Compound; System; Method; Remark; Partial charge of the attacked zirconium from Bader analysis [e]; Bader charge on the leaving O atom [e]
amorphous Zr2Al2O7 network; reaction Zr-O + H2O → Zr-OH + H-O of one molecule with one Zr-O bond, at one 2.38 Å bond picked as typical, with the attacked Zr bonded to 7 O, and the leaving O to 1 Al and 3 Zr at angles of 87°, 90° and 129° to the bond, before the molecule comes; r2SCAN+rVV10; a learned potential made the glass; 2.66; -1.46
amorphous ZrO2 network; reaction Zr-O + HCl → Zr-Cl + H-O of one molecule with one Zr-O bond, at one 1.94 Å bond picked for a low transition state and for a low product, with the attacked Zr bonded to 6 O, and the leaving O to 2 Zr at an angle of 150° to the bond, before the molecule comes; r2SCAN+rVV10; a learned potential made the glass; 2.65; -1.24